Relaxed structures from a DFT study of Ir on Si's site in SiC (P63mc); 4H polytype, on the hexagonal site of Si

They can include metastable forms, forms that only their symmetry keeps from distorting, and reference structures, such as a clean host or a free molecule. Many lattices were held, and may come from another functional. Learned potentials proposed many of the starting structures, and made any amorphous part.

A supercell with the defect (80 C, 1 Ir and 79 Si atoms, charge -1, net moment 2 μB), relaxed in HSE06:
160
Lattice="-6.1558 10.6622 0 7.6948 -2.6655 -10.0772 -12.3116 -5.3311 0" pbc="T T T"
Si -3.08 -5.335 -10.053
Si 0 -5.325 -10.055
Si -1.532 -2.679 -10.061
C -6.161 -5.335 -8.189
C -3.095 -5.341 -8.159
C -7.694 -2.665 -8.192
C -4.613 -2.665 -8.192
C -1.538 -2.654 -8.165
C 1.539 -2.665 -8.184
C 4.615 -2.665 -8.185
C -9.233 0.003 -8.192
C -6.152 0.003 -8.194
C -3.077 0 -8.189
C -0.001 -0.002 -8.192
C 3.076 0 -8.189
C -10.78 2.665 -8.19
C -7.692 2.67 -8.192
C -4.616 2.666 -8.187
C -1.543 2.667 -8.194
C 1.537 2.666 -8.192
C -6.141 5.324 -8.159
C -3.075 5.33 -8.183
C -0.001 5.331 -8.19
Si -6.151 -3.558 -7.565
Si -3.077 -3.557 -7.553
Si -0.001 -3.555 -7.551
Si -7.691 -0.886 -7.565
Si -4.617 -0.89 -7.56
Si 1.536 -0.887 -7.556
Si 4.613 -0.887 -7.556
Si -9.235 1.786 -7.568
Si -6.158 1.779 -7.559
Si -3.08 1.775 -7.559
Si -0.007 1.773 -7.565
Si 3.076 1.777 -7.557
Si -7.696 4.445 -7.552
Si -1.538 4.441 -7.557
Si 1.537 4.443 -7.56
Si -3.08 7.108 -7.556
Si -0.002 7.106 -7.557
Si -4.625 -6.224 -7.546
Si -1.54 -0.886 -7.549
Si -4.612 4.44 -7.545
C -7.7 -6.218 -5.659
C -9.237 -3.553 -5.668
C -6.147 -3.559 -5.682
C -3.078 -3.554 -5.657
C -10.778 -0.887 -5.672
C -7.689 -0.882 -5.68
C -4.618 -0.889 -5.664
C -1.543 -0.887 -5.656
C 1.536 -0.886 -5.66
C -12.314 1.776 -5.66
C -9.236 1.793 -5.686
C -6.159 1.779 -5.663
C -3.085 1.776 -5.664
C -0.017 1.77 -5.687
C -10.781 4.44 -5.655
C -7.694 4.445 -5.656
C -4.613 4.441 -5.651
C -1.54 4.441 -5.661
C -6.154 7.111 -5.655
C -3.079 7.108 -5.659
Si -7.691 -2.657 -5.055
Si -9.23 0.005 -5.063
Si -9.236 -5.321 -5.035
Si -6.158 -5.326 -5.041
Si -4.618 -2.666 -5.037
Si -1.539 -2.665 -5.037
Si -12.307 -0.003 -5.037
Si -6.157 0.001 -5.039
Si -3.081 0 -5.037
Si -0.005 0.005 -5.038
Si -13.85 2.668 -5.037
Si -10.771 2.664 -5.042
Si -7.698 2.667 -5.038
Si -4.62 2.665 -5.035
Si -1.542 2.662 -5.041
Si 1.529 2.665 -5.04
Si -9.236 5.331 -5.038
Si -6.154 5.333 -5.036
Si -3.074 5.331 -5.035
Si -4.616 8.001 -5.036
C -10.92 -2.746 -3.201
C -7.577 -2.693 -3.206
C -6.145 0.006 -3.152
C -9.204 0.117 -3.217
C -10.773 2.675 -3.152
C -1.573 2.663 -3.151
C -12.304 5.327 -3.151
C -9.239 -5.324 -3.144
C -4.592 -2.664 -3.147
C -12.314 -0.005 -3.147
C -3.08 -0.002 -3.148
C -0.017 -0.024 -3.149
C -13.85 2.667 -3.147
C -7.684 2.685 -3.148
C -4.625 2.667 -3.147
C -9.233 5.33 -3.148
C -6.15 5.338 -3.146
C -3.077 5.333 -3.146
C -7.69 7.989 -3.147
C -4.612 7.999 -3.147
Si -10.797 -4.449 -2.515
Si -7.69 -4.44 -2.515
Si -12.338 -1.791 -2.516
Ir -9.244 -1.779 -2.541
Si -6.136 -1.767 -2.514
Si -3.067 -1.778 -2.52
Si -13.845 0.889 -2.519
Si -10.772 0.892 -2.521
Si -7.681 0.896 -2.52
Si -4.616 0.891 -2.52
Si -1.542 0.886 -2.522
Si -15.386 3.562 -2.52
Si -12.309 3.556 -2.52
Si -9.228 3.554 -2.521
Si -6.156 3.563 -2.52
Si -3.09 3.554 -2.52
Si -10.768 6.225 -2.52
Si -7.694 6.218 -2.521
Si -4.612 6.225 -2.519
Si -6.158 8.877 -2.52
C -10.779 -4.446 -0.617
C -12.317 -1.782 -0.618
C -6.15 -1.777 -0.617
C -13.846 0.889 -0.623
C -10.764 0.885 -0.625
C -7.692 0.888 -0.623
C -4.616 0.889 -0.621
C -1.541 0.887 -0.625
C -15.386 3.557 -0.623
C -12.307 3.555 -0.624
C -9.232 3.553 -0.624
C -6.155 3.556 -0.623
C -3.08 3.554 -0.623
C -13.846 6.225 -0.621
C -10.771 6.221 -0.623
C -7.694 6.219 -0.624
C -4.614 6.222 -0.624
C -9.23 8.885 -0.621
C -6.155 8.883 -0.623
C -9.236 -1.787 -0.46
Si -12.305 -0.006 -0.006
Si -6.16 -0.003 -0.001
Si -3.079 -0.001 -0.001
Si -0.003 0 -0.002
Si -13.848 2.667 -0.005
Si -10.77 2.659 -0.004
Si -7.695 2.66 -0.004
Si -4.619 2.664 -0.001
Si -1.54 2.663 -0.002
Si -15.389 5.339 -0.005
Si -12.313 5.333 -0.003
Si -9.236 5.33 -0.005
Si -6.155 5.331 -0.003
Si -3.076 5.331 -0.003
Si -10.774 7.997 0.001
Si -7.695 7.995 -0.002
Si -4.615 7.998 -0.003

A supercell with the defect (80 C, 1 Ir and 79 Si atoms, charge -1), relaxed in HSE06:
160
Lattice="-6.1558 10.6622 0 7.6948 -2.6655 -10.0772 -12.3116 -5.3311 0" pbc="T T T"
Si -0.015 -5.324 -10.068
Si -1.541 -2.676 -10.065
Si 1.53 7.991 -10.076
Si -3.096 -5.342 -10.044
C -6.165 -5.339 -8.189
C -3.103 -5.346 -8.153
C -7.693 -2.667 -8.194
C -4.613 -2.666 -8.194
C -1.54 -2.655 -8.169
C 1.538 -2.665 -8.188
C 4.613 -2.668 -8.185
C -9.233 0.001 -8.193
C -6.149 0.003 -8.198
C -3.076 0 -8.191
C -0.001 -0.001 -8.189
C 3.074 -0.001 -8.188
C -10.784 2.66 -8.188
C -7.692 2.668 -8.193
C -4.616 2.667 -8.191
C -1.541 2.664 -8.191
C 1.538 2.665 -8.19
C -6.148 5.326 -8.17
C -3.077 5.33 -8.187
C -0.001 5.327 -8.188
Si -6.15 -3.561 -7.569
Si -3.079 -3.56 -7.554
Si -0.003 -3.555 -7.556
Si -7.688 -0.885 -7.571
Si -4.615 -0.891 -7.562
Si -1.54 -0.887 -7.55
Si 1.536 -0.889 -7.557
Si 4.61 -0.89 -7.554
Si -9.236 1.784 -7.568
Si -6.156 1.779 -7.562
Si -3.079 1.775 -7.56
Si -0.004 1.773 -7.558
Si 3.076 1.777 -7.556
Si -7.699 4.444 -7.554
Si -4.616 4.441 -7.552
Si -1.54 4.439 -7.556
Si 1.539 4.44 -7.554
Si -3.082 7.106 -7.557
Si -0.004 7.101 -7.554
Si -4.631 -6.229 -7.542
C -7.701 -6.22 -5.658
C -9.232 -3.554 -5.667
C -6.142 -3.563 -5.689
C -3.076 -3.555 -5.659
C -10.77 -0.889 -5.663
C -7.681 -0.88 -5.687
C -4.614 -0.889 -5.667
C -1.54 -0.887 -5.657
C 1.537 -0.886 -5.66
C -12.316 1.772 -5.658
C -9.236 1.794 -5.687
C -6.156 1.781 -5.667
C -3.081 1.776 -5.664
C -0.009 1.772 -5.674
C -10.783 4.437 -5.653
C -7.694 4.446 -5.658
C -4.613 4.442 -5.657
C -1.538 4.44 -5.66
C -6.153 7.11 -5.659
C -3.08 7.107 -5.661
Si -7.682 -2.656 -5.067
Si -9.216 0.007 -5.061
Si -9.236 -5.322 -5.033
Si -6.159 -5.327 -5.042
Si -10.771 -2.668 -5.026
Si -4.615 -2.666 -5.041
Si -1.537 -2.666 -5.038
Si -12.304 -0.006 -5.033
Si -6.152 0.003 -5.044
Si -3.077 0 -5.039
Si -0.002 0.003 -5.033
Si -10.772 2.663 -5.042
Si -7.696 2.669 -5.039
Si -4.617 2.667 -5.038
Si -1.539 2.663 -5.037
Si -9.237 5.33 -5.039
Si -6.154 5.334 -5.038
Si -3.074 5.331 -5.036
Si -4.616 8.001 -5.037
Si -1.539 7.997 -5.036
C -10.9 -2.75 -3.168
C -7.57 -2.687 -3.229
C -4.59 -2.661 -3.15
C -6.136 0.016 -3.158
C -9.18 0.129 -3.217
C -10.77 2.676 -3.153
C -12.303 5.331 -3.152
C -9.238 -5.324 -3.144
C -12.306 -0.007 -3.143
C -3.074 0.001 -3.149
C -0.013 -0.024 -3.146
C -13.848 2.667 -3.148
C -7.678 2.695 -3.149
C -4.62 2.673 -3.149
C -1.565 2.666 -3.148
C -9.231 5.333 -3.148
C -6.146 5.343 -3.148
C -3.073 5.336 -3.147
C -7.687 7.99 -3.148
C -4.609 8.003 -3.148
Si -10.793 -4.453 -2.504
Si -7.691 -4.433 -2.524
Si -12.329 -1.793 -2.504
Ir -9.223 -1.766 -2.541
Si -6.134 -1.759 -2.527
Si -3.064 -1.776 -2.521
Si -13.84 0.89 -2.52
Si -10.761 0.892 -2.521
Si -7.668 0.908 -2.523
Si -4.609 0.896 -2.523
Si -1.538 0.887 -2.52
Si -15.383 3.564 -2.52
Si -12.307 3.559 -2.523
Si -9.226 3.557 -2.522
Si -6.151 3.57 -2.521
Si -3.085 3.558 -2.52
Si -10.767 6.228 -2.522
Si -7.692 6.219 -2.521
Si -4.609 6.229 -2.52
Si -6.157 8.877 -2.519
C -10.786 -4.451 -0.61
C -12.326 -1.785 -0.61
C -6.158 -1.776 -0.627
C -13.847 0.888 -0.624
C -10.768 0.886 -0.627
C -7.695 0.889 -0.625
C -4.618 0.889 -0.624
C -1.545 0.884 -0.624
C -15.387 3.556 -0.624
C -12.308 3.556 -0.628
C -9.233 3.553 -0.625
C -6.157 3.556 -0.623
C -3.085 3.553 -0.623
C -13.851 6.227 -0.628
C -10.772 6.221 -0.625
C -7.695 6.217 -0.624
C -4.615 6.22 -0.625
C -9.234 8.884 -0.622
C -6.159 8.879 -0.623
C -9.269 -1.789 -0.466
Si -12.307 -0.006 -0.005
Si -6.163 -0.003 -0.005
Si -3.083 -0.003 -0.001
Si -13.847 2.667 -0.008
Si -10.771 2.661 -0.007
Si -7.697 2.66 -0.003
Si -4.622 2.664 -0.001
Si -1.548 2.659 0.001
Si -15.392 5.338 -0.005
Si -12.315 5.335 -0.008
Si -9.237 5.328 -0.004
Si -6.156 5.33 -0.001
Si -3.078 5.33 -0.004
Si -10.78 7.997 -0.004
Si -7.698 7.992 0
Si -4.617 7.997 -0.004
